crystal	space group	case	functional	remark	formation energy [eV]
Ga2Al2P3As	Amm2	point defect P(As)^0, 32 atoms per supercell, pure elements as reference	PET-OMat-S (machine-learned potential)	-	-0.29
cubic Mg2Ge	-	point defect Va(Mg)^0, 24-atom host supercell, Ge-rich regime	PBEsol	doubtful	1.28
In3GaAlAs5	Cm	point defect In(As)^0 (next to 3 Al and 1 In), 30 atoms per supercell, pure elements as reference	LDA	doubtful: it includes the strain energy of another functional's geometry	2.38
Ga3AlAsSb3	R3m	point defect Sb(As)^0, 32 atoms per supercell, pure elements as reference	r2SCAN	doubtful: it includes the strain energy of another functional's geometry	0.51
Ta2AgAl5	P4/mmm	point defect Va(Al)^0 (next to 8 Al and 4 Ta), 32 atoms per supercell, pure elements as reference	r2SCAN	-	3.06
ZrTaN2	P-6m2	point defect Ta(Zr)^0, 36 atoms per supercell, pure elements as reference	SevenNet-l3i5 (machine-learned potential)	-	1.35
NbGe2	P3212	point defect Nb(Ge)^0, 27-atom host supercell, Ge-rich regime	PBE	-	2.42
In2GaAsSb2	Pmn21	neutral Sb-on-As antisite, 24-atom cell, from the pure elements	PBEsol	doubtful	0.32